First-principles data

PBE+U predicts that cubic Ti2LaKO6 (Fm-3m, #225) (remark: doubtful) has an orientationally averaged effective hole mass (harmonic average) of 1.269 mₑ.

r²SCAN+rVV10 gives hexagonal V5TaN6 (P-62m, #189) a density of states N(E) averaged over approximately EF ± 0.4 eV of 0.306 states/eV per atom.

PBE0@PBE gives GaAlN2 (P4/mmm) a calculated direct band gap of 4.158 eV.

RPBE predicts that a (1 0 0)-oriented orthorhombic SnWO4 surface (Cmmm, #65) (13.6 Å film) (remark: doubtful: it includes the strain energy of another functional's geometry) has a specific surface energy of -0.71 J m-2.

PBE predicts that the (0001) surface of alpha-quartz SiO2 (P3121) (7.4 Å film) has an electron affinity of 4.97 eV. When SiO2 (phase not stated) is measured, the electron affinity is 0.9 eV.

r2SCAN gives tetragonal ordered Sn0.5Si0.5C (P-4m2, #115) an atomic volume of 12.9 A^3/atom.

PBEsol predicts that the (010) surface of PdS2 (Pbca) (11.2 Å film) has a specific surface energy of 0.68 J m-2.

HSE06@PBE predicts that a (1 1 0)-oriented tetragonal ordered CsBr0.5I0.5 surface (P4/mmm, #123) (12.4 Å film) has a calculated direct band gap of 4.577 eV.